Computed values

When orthorhombic Cu₂GeSe₃ (space group #44) is calculated with DFT (r2SCAN), the longest Se–X distance (X = first-shell neighbor) is 2.505 Å.
When RbAuSe (space group #63) is calculated with DFT-PBEsol, the longest Se–X distance (X = first-shell neighbor) is 2.423 Å.
We ran r2SCAN+rVV10 on ordered Sn₀.₅Ge₀.₅S₀.₂₅Se₀.₇₅ (space group #6) ((001) in-plane biaxial strain of -2%) and found that its longest Se–X distance (X = first-shell neighbor) is 2.765 Å and its perpendicular strain ε⊥ along the (001) normal is 1.058 %.
We ran DFT (r2SCAN) on Sn₂Sb₂Se₅ (space group #8) (uniaxial [100] strain of -1%) and found that its longest Se–X distance (X = first-shell neighbor) is 3.250 Å and its average Poisson strain is 0.216 %.
When ordered W₀.₇₅Mo₀.₂₅Se₂ (space group #44) ((010) in-plane biaxial strain of -0.75%) is calculated with PBE+D3(BJ), the longest Se–X distance (X = first-shell neighbor) is 2.532 Å and the perpendicular strain ε⊥ along the (010) normal is 0.302 %.
We ran PBE+D3(BJ) on ordered MoSe₁.₅Te₀.₅ (space group #44) ((010) in-plane biaxial strain of +1.5%) and found that its longest Se–X distance (X = first-shell neighbor) is 2.552 Å and its perpendicular strain ε⊥ along the (010) normal is -0.666 %.
When a free-standing 2D crystal of SnSe (isotropic in-plane strain of -1%) is calculated with DFT-PBE (remark: doubtful), the longest Se–X distance (X = first-shell neighbor) is 3.186 Å.
When Ga₆Se₇ (space group #11) is calculated with DFT-PBEsol, the longest Se–X distance (X = first-shell neighbor) is 2.766 Å.
We ran r2SCAN+D3(BJ) on ordered Sb₂Se₁.₅Te₁.₅ (space group #2) ((001) in-plane biaxial strain of -1%) and found that its longest Se–X distance (X = first-shell neighbor) is 3.130 Å and its perpendicular strain ε⊥ along the (001) normal is 1.012 %.
When MoTiSe₃Te (space group #11) (uniaxial [100] strain of +1%) is calculated with rev-vdW-DF2, the longest Se–X distance (X = first-shell neighbor) is 2.587 Å and the average Poisson strain is -0.343 %.
When LiMnSeTe (space group #8) (uniaxial [100] strain of -3%) is calculated with DFT-PBEsol, the longest Se–X distance (X = first-shell neighbor) is 2.519 Å and the average Poisson strain is 1.171 %.
When FeSe (space group #67) ((001) in-plane biaxial strain of +2.4%) is calculated with rev-vdW-DF2, the longest Se–X distance (X = first-shell neighbor) is 2.338 Å and the perpendicular strain ε⊥ along the (001) normal is -2.244 %.
When ordered SnS₀.₃₇₅Se₀.₃₇₅Te₀.₂₅ (space group #6) (uniaxial [100] strain of +1.5%) is calculated with rev-vdW-DF2, the longest Se–X distance (X = first-shell neighbor) is 2.820 Å and the average Poisson strain is -0.455 %.
When ordered SnS₁.₂₅Se₀.₂₅Te₀.₅ (space group #8) ((010) in-plane biaxial strain of +4.5%) is calculated with DFT-PBEsol, the longest Se–X distance (X = first-shell neighbor) is 2.745 Å and the perpendicular strain ε⊥ along the (010) normal is -2.033 %.
When ZrPtS₂Se₂ (space group #12) ((100) in-plane biaxial strain of +0.5%) is calculated with PBE+D3(BJ), the longest Se–X distance (X = first-shell neighbor) is 2.690 Å and the perpendicular strain ε⊥ along the (100) normal is -0.534 %.
When In₆Se₇ (space group #11) (pressure: 1 GPa) is calculated with DFT-PBEsol, the longest Se–X distance (X = first-shell neighbor) is 3.067 Å and the volumetric strain is -2.210 %.